Calculated properties

Formula & System & Theory & Remark & Ground-state QTAIM charge of O [e] & q_Bader(O) with the core hole (hole charge included) [e] & Adsorbate Bader electron gain in the core-hole state (overstates charge transfer) \\
\hline
(101) surface of α-cristobalite SiO2 bearing 2.4 trimethylsiloxy and 2.4 OH groups per square nanometer & O atom (in CO2; bonded to C) of reacted CO2 (turned into C2H3O2 (with CH3 from the slab, on Si)), surface coverage 0.61 nm⁻² & r2SCAN on r2SCAN+rVV10 geometries & one of several forms of this termination; other products may be lower & -1.21 & -0.68 & 0.42 \\